Simulation summary

GGA-PBEsol gives the (110) surface of Fe2CoNi2 in I4/mmm (5.2 Å film) a surface energy of 2.79 J/m2.
GGA-PBEsol gives the (0 0 1) B20 chromium monosilicide surface (thickness t = 9.1 Å) (remark: doubtful) a surface energy of 2.54 J/m2.
MACE-MPA-0 (machine-learned potential) gives the (10-10) In6N5P surface in P31m (thickness t = 10.9 Å) a surface energy of 1.11 J/m2.
WC gives the (1 0 0) Al4CuPt surface in I422 (thickness t = 12.2 Å) a surface energy of 1.65 J/m2.
PET-MAD-S 1.6 (machine-learned potential) gives the (1 0 0) ordered ZnSe0.2Te0.8 surface in I-4 (thickness t = 9.5 Å) a surface energy of 0.63 J/m2.
GGA-PBE gives the (0001) surface of C40 CrSi2 in P6222 (10.6 Å film) (remark: doubtful) a surface energy of 1.87 J/m2.
LDA (VWN) gives the (0 0 1) β-elemental tin surface (thickness t = 11.1 Å) (remark: doubtful: it includes the strain energy of another functional's geometry) a surface energy of 0.58 J/m2. As measured, Sn (I41/amd) has a mean surface energy of 0.673 J/m² (at melting point, in vacuum, zero creep).
GGA-PBE predicts that the (0 1 0) GeNiPtSi surface in Pmc21 (thickness t = 11.9 Å) has a surface energy of 1.71 J/m2.
SevenNet-0 (machine-learned potential) gives the (1 0 0) Mo5W surface in C2/m (thickness t = 3.8 Å) a surface energy of 3.03 J/m2.
SevenNet-l3i5 (machine-learned potential) predicts that the (010) surface of TiMoP2 in Imm2 (4.9 Å film) has a surface energy of 2.07 J/m2.
GGA-PBEsol gives the (1 0 0) LaNi2P2 surface in I4/mmm (thickness t = 8.0 Å) (remark: doubtful: it includes the strain energy of another functional's geometry) a surface energy of 1.42 J/m2.
PET-MAD-S 1.6 (machine-learned potential) gives the (0 0 1) ordered Zr0.5Ti0.5O2 surface in C2/m (thickness t = 12.9 Å) a surface energy of 1.33 J/m2.
GGA-PBEsol predicts that the (11-20) LiNiSSe surface in P3m1 (thickness t = 5.2 Å) has a surface energy of 0.71 J/m2.
EAM (force field) gives the (11-20) L11 CuNi surface (thickness t = 4.9 Å) a surface energy of 2.81 J/m2.
GGA-PBE gives the (1 1 0) NbRu2Ti surface in Fm-3m (thickness t = 4.4 Å) a surface energy of 2.07 J/m2.
GGA-PBEsol predicts that the (1 0 0) HfNTi surface in Pmn21 (thickness t = 6.2 Å) has a surface energy of 2.70 J/m2.